DFT results

r2SCAN+rVV10 run on α-cristobalite SiO₂(101) surface with 4.9 single silanol groups/nm², reaction La-O-H* + Zr(NMe2)4 → La-O-Zr(NMe2)3* + HNMe2 (next cycle's ligand exchange; following O-H* + LaCp3 → O-La(C5H5)2* + CpH and then O-La(C5H5)2* + H2O → O-La(C5H5)(OH)* + CpH and then O-La(C5H5)(OH)* + H2O → O-La(OH)2* + CpH; the grafted La is bonded to two O and two OH of the surface), 1.63 nm² surface cell (remark: the starting surface has a lower form; charges from the smooth valence density) finished: Bader atomic charge on the reacting O centre at the saddle point = -1.32 e, Bader atomic charge on the reacting H centre at the saddle point = 0.59 e, Bader atomic charge on the reacting Zr centre at the saddle point = 2.41 e, Bader atomic charge on the reacting N centre at the saddle point = -1.28 e
r2SCAN+rVV10 run on hydroxylated α-Al2O3(0001), with 15.3 bridging OH per nm², Al atom (bonded to 3 C, and to O of the surface) of intact adsorbed Al2Me6, coverage 0.73 per nm² (remark: partly dissociated, with a bond stretched by over 18%) finished: d_min(Al–C) = 1.98 Å, longest Al–C bond length = 2.03 Å, r(Al_ads–O_surf) = 1.90 Å, vertical position with respect to the top non-H surface atom prior to adsorption = 2.1 Å
DFT-HSE06 run on wurtzite GaN, Zn_Ga-Cd_Ga associate, charge 0, spin 1, about C1 symmetry, nucleus: Ga with 4 N at 1.93 to 1.95 Å, 4.8 Å from the atom with the most spin (remark: the isotropic part lacks core polarization) finished: A_iso(⁶⁹Ga) = -43.9 MHz, axial hyperfine coupling constant b of ⁶⁹Ga (with A∥ = a + 2b) = 0.88 MHz
DFT-r2SCAN run on amorphous indium gallium zinc oxide with an atomic ratio of In:Ga:Zn = 1:2:1, Zn atom (bonded to 4 O; 1.57 Å from the defect) at an O vacancy (charge 0; the missing O was bonded to 1 In and 2 Zn; nearest metals Zn at 1.6 Å, In at 1.6 Å, Zn at 1.9 Å, Ga at 3.4 Å and Ga at 3.6 Å) (remark: not checked against measurements; a learned potential made the glass; with the core hole its sign may differ) finished: Zn 1s binding energy shift in the initial-state approximation, relative to the Zn mean in the pristine film = 0.74 eV, defect-induced initial-state shift in the Zn 1s binding energy of the same atom = 0.74 eV